{"formula": "HfZrO4", "sg": "Pc", "case": "F on O's site next to Ti on Hf's site, polar orthorhombic phase, Hf and Zr in alternate (001) planes, charge 0, spin 1/2, on the O site with 2 Hf and 1 Zr at a mean 2.11 Å, about C1 symmetry, nucleus: Zr with 7 O at 2.04 to 2.25 Å, 3.35 Å from the atom with the most spin", "xc": "HSE", "remark": "hardly checked against measurements for such a metal; the isotropic part is numerically unsure by about 3 MHz; the isotropic part lacks core polarization", "smallest-magnitude principal value of the ⁹¹Zr hyperfine tensor [MHz]": -6.23, "⁹¹Zr hyperfine interaction tensor eigenvalue of second-largest magnitude [MHz]": -6.95, "A(⁹¹Zr) principal value (largest in magnitude) [MHz]": -7.27}
{"formula": "monoclinic ZrO2", "case": "Ir_Zr defect, charge +2, spin 3/2, about C1 symmetry, nucleus: Zr with 7 O at 2.03 to 2.42 Å, 3.4 Å from the atom with the most spin", "xc": "HSE", "remark": "hardly checked against measurements for such a metal; the isotropic part is numerically unsure by about 3 MHz; the isotropic part lacks core polarization", "smallest-magnitude principal value of the ⁹¹Zr hyperfine tensor [MHz]": -3.47, "⁹¹Zr hyperfine interaction tensor eigenvalue of second-largest magnitude [MHz]": -3.93, "A(⁹¹Zr) principal value (largest in magnitude) [MHz]": -5.99}